Within r2SCAN, C14 TiCr2 [P63/mmc] is found to have a mean Bader charge (Ti) of 1.27 e and a mean Bader charge (Cr) of -0.64 e.
Within r2SCAN, Zn₅Ag₅La₂ [Pmmm, No. 47] is found to have an absorption of a small sphere in water (400 to 700 nm) of 28 μm²/μm³ and an absorption of a small sphere in water (700 to 1350 nm) of 4.6 μm²/μm³.